Compound; Symmetry; System; experiment; Method; Remark; Specific surface energy [J m⁻²]
cubic GeMn3; Pm-3m, #221; (111) slab, t_film = 10.4 Å; -; GGA-PBE; doubtful: it includes the strain energy of another functional's geometry; 1.8
fcc Co; -; (111) slab, t_film = 15.9 Å; Co (Fm-3m): mean surface energy 1.95 J/m² (solid at melting point); EAM (force field); -; 2.3
monoclinic NbO4Y; P2/c, #13; (001) slab, t_film = 5.3 Å; -; MACE-MPA-0+D3(BJ) (machine-learned potential); -; 1.0
tetragonal Al4Ni; I4/m, #87; (001) slab, t_film = 3.9 Å; -; GGA-PBE; -; 1.0
HfTiN2; P4/mmm; (110) surface, 6.6 Å film; -; GGA-PBE; doubtful: it includes the strain energy of another functional's geometry; 1.4
orthorhombic Al2CoCu; Cmme, #67; (110) slab, t_film = 6.4 Å; -; GGA-PBE; -; 1.5
tetragonal ordered Mg0.75Zn0.25S; P4/mmm, #123; (110) slab, t_film = 10.2 Å; -; MACE-MPA-0 (machine-learned potential); -; 0.3
orthorhombic ordered Hf0.5Ti0.5O2; Pmc21, #26; (110) slab, t_film = 10.7 Å; -; GGA-PBEsol; -; 0.5
B20 AlPt; P213, #198; (001) slab, t_film = 9.8 Å; -; GGA-PBEsol; -; 1.6
tetragonal MgTe3; P-421m, #113; (100) slab, t_film = 7.8 Å; -; r²SCAN; doubtful: the cells may differ in a second way, such as a distortion that only some of them made, so their differences needn't come from the stated change; 0.0
orthorhombic PtSiTi; Pnma, #62; (001) slab, t_film = 14.8 Å; -; GGA-PBE; -; 2.2
GeSiO4; Pmn21; (100) surface, 6.9 Å film; -; SevenNet-l3i5 (machine-learned potential); -; 2.1
SrSi2; P4132; (001) surface, 8.1 Å film; -; GGA-PBE; doubtful: it includes the strain energy of another functional's geometry; 0.9
trigonal HfN3Zr2; P-3m1, #164; (10-10) slab, t_film = 5.6 Å; -; vdW-DF2; doubtful: it includes the strain energy of another functional's geometry; 2.2
tetragonal NNb; I41md, #109; (110) slab, t_film = 6.1 Å; -; r²SCAN; -; 3.0
rhombohedral MnNi; R-3m, #166; (10-10) slab, t_film = 3.5 Å; -; PET-OMat-S (machine-learned potential); -; 2.4
stishovite (O2Si); -; (001) slab, t_film = 6.7 Å; O2Si (amorphous): mean surface energy 0.259 J/m² (296 K, surface enthalpy, dried precipitated silica gel, heat of solution calorimetry); DFT-LDA; -; 3.3
monoclinic Ag5Li2; C2/m, #12; (100) slab, t_film = 4.9 Å; -; GGA-PBE; -; 0.7
tetragonal O3W; P4/ncc, #130; (100) slab, t_film = 13.4 Å; -; PET-OMat-S (machine-learned potential); doubtful; 0.9
rhombohedral ordered ZnS0.5Se0.5; R3m, #160; (11-20) slab, t_film = 5.8 Å; -; RPBE; -; 0.4
trigonal AgNiSn2; P-3m1, #164; (10-10) slab, t_film = 14.3 Å; -; PET-OMAD-S (machine-learned potential); -; 0.9
zinc-blende HgSe; F-43m; (110) surface, 13.1 Å film; -; r2SCAN+D3(BJ); doubtful: it includes the strain energy of another functional's geometry; 0.3
cubic GaP; -; (110) slab, t_film = 15.6 Å; surface energy 1.5 J/m² (single crystal, (110) face, indentation bend fracture); PET-MAD-S 1.6 (machine-learned potential); -; 0.9
tetragonal CoGeNiSi; P4mm, #99; (110) slab, t_film = 6.6 Å; -; GGA-PBE; doubtful: it includes the strain energy of another functional's geometry; 0.9
monoclinic AlAs6In5; Cm, #8; (010) slab, t_film = 19.2 Å; -; GGA-PBE; doubtful: it includes the strain energy of another functional's geometry; 0.5
ramsdellite MnO2; Pnma; (100) surface, 9.0 Å film; -; DFT-LDA; not the ground state; 1.3
rhombohedral GaInS3; R32, #155; (10-10) slab, t_film = 5.6 Å; -; PBE+D4; doubtful: it includes the strain energy of another functional's geometry; 0.3
Na2LiSbO4; P-6m2; (11-20) surface, 9.0 Å film; -; GGA-PBE; doubtful: it includes the strain energy of another functional's geometry; 0.3
rock-salt NY; -; (001) slab, t_film = 12.1 Å; -; r²SCAN; -; 1.1
trigonal ordered Ga0.5Al0.5N; P3m1, #156; (11-20) slab, t_film = 6.3 Å; -; GGA-PBE; -; 1.9
L12 Fe3Pt; Pm-3m, #221; (111) slab, t_film = 8.5 Å; -; revPBE; doubtful: it includes the strain energy of another functional's geometry; 1.9
Hf5TiC6; C2/m; (100) surface, 14.5 Å film; -; PET-MAD-S 1.6 (machine-learned potential); -; 3.8